First-principles data

crystal & space group & case & theory & remark & result \\
\hline
K2NaLi3Ni2O4 & C222 & - & GGA-PBEsol & doubtful: the average over energy may be far from the value at the Fermi level itself, and can even change the other way & density of states within about 0.4 eV of the Fermi level 0.441 states/eV per atom \\
Mg7In & C2/m & neutral In-on-Mg antisite (next to 2 In and 10 Mg), 32-atom cell & r²SCAN & - & density of states within about 0.4 eV of the Fermi level 0.382 states/eV per atom \\
Sn2Si9C & #156 & neutral silicon self-interstitial, supercell of 36 atoms & HSE & - & density of states within about 0.4 eV of the Fermi level 0.077 states/eV per atom \\
Ru6NiAl7 & #148 & aluminum-site zinc (next to 1 Ni and 7 Ru), sublattice concentration 1/14 & SOGGA & - & density of states within about 0.4 eV of the Fermi level 0.733 states/eV per atom \\
ZrV2Ge2 & #127 & - & r²SCAN & - & density of states within about 0.4 eV of the Fermi level 0.579 states/eV per atom \\
ordered HfSe1.25Te0.75 & #156 & selenium-site antimony (site 3 of 5), sublattice concentration 1/15 & DFT-LDA & doubtful: the average over energy may be far from the value at the Fermi level itself, and can even change the other way & density of states within about 0.4 eV of the Fermi level 0.248 states/eV per atom \\
beta-WB & Cmcm & P substituting for B, 25% P & TASK & - & density of states within about 0.4 eV of the Fermi level 0.375 states/eV per atom \\
CaTl3 & #221 & neutral antisite thallium on the calcium sublattice, supercell of 32 atoms & GGA-PBEsol & - & density of states within about 0.4 eV of the Fermi level 0.514 states/eV per atom \\
VIr2TeSe5 & #8 & - & r²SCAN & - & density of states within about 0.4 eV of the Fermi level 0.427 states/eV per atom; spin polarisation near the Fermi level 24.89 %; largest spin moment on one atom 1.961 μB \\
TiRh3 & Pm-3m & - & DFT-LDA & - & density of states within about 0.4 eV of the Fermi level 0.873 states/eV per atom \\
BaRh6Si4 & #187 & - & HSE & - & density of states within about 0.4 eV of the Fermi level 0.255 states/eV per atom; shear modulus (Hill average) 85.32 GPa; Young's modulus (Hill average) 223.2 GPa; elastic constant C11 296.9 GPa; elastic constant C12 116.0 GPa; elastic constant C13 158.9 GPa \\
TiAl3-type Pd3In & I4/mmm & Ag substituting for Pd (site 1 of 2), 1 in 24 & WC & - & density of states within about 0.4 eV of the Fermi level 0.512 states/eV per atom \\
MnFe3Co3 & Fmm2 & - & DFT-LDA & - & density of states within about 0.4 eV of the Fermi level 1.401 states/eV per atom; spin polarisation near the Fermi level -21.49 %; largest spin moment on one atom 2.402 μB \\
Cu3NiTe4 & #215 & tellurium-site bromine, sublattice concentration 1/16 & GGA-PBEsol & - & density of states within about 0.4 eV of the Fermi level 0.631 states/eV per atom \\
Mn3Co5 & #25 & - & GGA-PBEsol & doubtful & density of states within about 0.4 eV of the Fermi level 1.236 states/eV per atom; spin polarisation near the Fermi level -2.54 %; shear modulus (Hill average) 148.6 GPa; Young's modulus (Hill average) 375.3 GPa; highest zone-centre vibration of the computed cell 313.4 cm⁻¹; largest spin moment on one atom 1.501 μB \\
ScNi2In & Fm-3m & Ta substituting for Sc, 1 in 8 & DFT-LDA & - & density of states within about 0.4 eV of the Fermi level 0.677 states/eV per atom \\
InAlTe3 & #160 & aluminum-site tin, sublattice concentration 1/7 & HSE & - & density of states within about 0.4 eV of the Fermi level 0.164 states/eV per atom \\
Ca3LaPd4 & #123 & - & HSEsol & - & density of states within about 0.4 eV of the Fermi level 0.299 states/eV per atom \\
Mg4IrCu & #123 & neutral antisite magnesium on the copper sublattice, supercell of 24 atoms & r²SCAN & - & density of states within about 0.4 eV of the Fermi level 0.263 states/eV per atom \\
SnGe11 & C222 & neutral Ge vacancy (site 4 of 5), 24-atom cell & r²SCAN & - & density of states within about 0.4 eV of the Fermi level 0.230 states/eV per atom \\
La5Pd2Au & #140 & neutral antisite palladium on the gold sublattice, supercell of 32 atoms & HSE & - & density of states within about 0.4 eV of the Fermi level 0.881 states/eV per atom \\
Al4Zr2C5 & #166 & - & SG4 & - & density of states within about 0.4 eV of the Fermi level 0.174 states/eV per atom \\
TaW3S2Se6 & #6 & selenium-site antimony (site 5 of 6), sublattice concentration 1/12 & HSE06+D3(BJ) & - & density of states within about 0.4 eV of the Fermi level 0.325 states/eV per atom \\
TiPt4S3Se7 & #156 & neutral selenium vacancy defect (site 1 of 7), supercell of 45 atoms & N12 & doubtful: the average over energy may be far from the value at the Fermi level itself, and can even change the other way & density of states within about 0.4 eV of the Fermi level 0.304 states/eV per atom \\
Fe11Si5 & #221 & iron-site osmium (next to 3 Fe and 5 Si), sublattice concentration 1/22 & r²SCAN & doubtful & density of states within about 0.4 eV of the Fermi level 0.653 states/eV per atom; spin polarisation near the Fermi level -34.66 %; net spin moment of the cell 38.84 μB; largest spin moment on one atom 2.784 μB \\
Mg6In2N & #123 & neutral neon at an interstitial site, supercell of 36 atoms & r²SCAN & - & density of states within about 0.4 eV of the Fermi level 0.299 states/eV per atom \\
Hf2TiIrO8 & Cmm2 & - & GGA-PBEsol & - & density of states within about 0.4 eV of the Fermi level 0.392 states/eV per atom; largest spin moment on one atom 0.038 μB \\
PtAgBi2O6 & R3 & P substituting for O (4-fold site), 1 in 18 & GGA-PBEsol & doubtful: the average over energy may be far from the value at the Fermi level itself, and can even change the other way & density of states within about 0.4 eV of the Fermi level 0.269 states/eV per atom \\
HfPdZn4 & #191 & zinc-site lithium, sublattice concentration 1/24 & optPBE-vdW & - & density of states within about 0.4 eV of the Fermi level 0.364 states/eV per atom \\
Hf3VN4 & #166 & - & HSE & - & density of states within about 0.4 eV of the Fermi level 0.308 states/eV per atom \\
ZrPdAl5 & #123 & aluminum-site zinc (11-fold site), sublattice concentration 1/20 & GGA-PBEsol & - & density of states within about 0.4 eV of the Fermi level 0.373 states/eV per atom \\
La2Cu3Ge & #69 & neutral germanium vacancy defect, supercell of 36 atoms & DFT-LDA & - & density of states within about 0.4 eV of the Fermi level 0.711 states/eV per atom \\